Calculated properties

With MACE-MPA-0 (machine-learned potential), we obtain for Mg substituting for P in Ag3PS4 (Pmn21) (1 in 4) a ΔE_sub of 0.10 eV.

With hybrid DFT (HSE06), we obtain for La3IrPt2 (C2/m) (remark: doubtful: it includes the strain energy of another functional's geometry) a heat of formation of -1.13 eV per atom.

Calculations on a film, in (101̄0) orientation, of AuCu₅ (approximately 12 Å in thickness, {11-20}-oriented with respect to the parent hexagonal axes) with hybrid DFT (HSE06) yield an electronic density of states near the Fermi level (within about 0.2 eV) of 0.207 states/eV per atom.

Calculations on SrRhBi(1 0 0) (P2₁/m) (film 10.9 angstroms in thickness) with WC yield a theoretical E_g of 0.00 eV.

Calculations on Zn substituting for Ga (site 5 of 8) in Ga8P2As5Sb (Pm) (1 in 16) with hybrid DFT (HSE06) (remark: doubtful: it includes the strain energy of another functional's geometry) yield a ΔE_sub of 0.83 eV.

Calculations on MoRu₂(1 1 0) (C2/m) (film 5.2 angstroms in thickness) with DFT (r2SCAN) yield a work function of 4.53 eV.

With r2SCAN+rVV10, we obtain for Ni₂H(101̄1) (P3̄m1) (film 9.6 angstroms in thickness) (remark: doubtful: it includes the strain energy of another functional's geometry) a γ_surf of 2.02 J/m².

With r2SCAN+SOC, we obtain for a C atom occupying a P lattice site (C(P)) in BaIrP (P2₁3) (site fraction 1/16) (remark: doubtful: it includes the strain energy of another functional's geometry) a ΔE_sub of 3.69 eV.

With hybrid DFT (HSE06), we obtain for a film, in (100) orientation, of AgBS₂ (roughly 13 angstroms thick, using the ordered phase's crystallographic axes) a theoretical E_g of 2.38 eV.

With MACE-MPA-0 (machine-learned potential), we obtain for a Ni atom occupying a Co lattice site (Ni(Co)) in CoWP₂ (P6₃/mmc) (site fraction 1/8) a ΔE_sub of 0.08 eV.

With PET-OMat-S (machine-learned potential), we obtain for Rb₂CdSbH(0 1 0) (P2₁/m) (film 4.7 angstroms in thickness) a γ_surf of 0.22 J/m².

Calculations on ZrTi₃Nb₃(0 0 1) (P2₁/m) (film 14.6 angstroms in thickness) with DFT (r2SCAN) yield a work function of 3.23 eV.

With DFT (r2SCAN), we obtain for Y₂LuScO₆(0 1 0) (P2₁/c) (film 5.5 angstroms in thickness) a VBM depth below vacuum of 5.79 eV.

With PBEsol+U, we obtain for copper(II) molybdate-III (P1̄) (remark: not the ground state) a maximum local spin moment of 0.709 Bohr magnetons.

Calculations on Tl₂HgGeTe₄ (I4̄2m) with HISS+SOC yield a theoretical minimum direct energy gap of 0.858 eV.

With vdW-DF-cx, we obtain for neutral B at an interstitial site (Bᵢ) in V₂Al (I4/mmm) (27-atom supercell, Al-rich conditions) (remark: doubtful: it includes the strain energy of another functional's geometry) an E_f of 0.73 eV.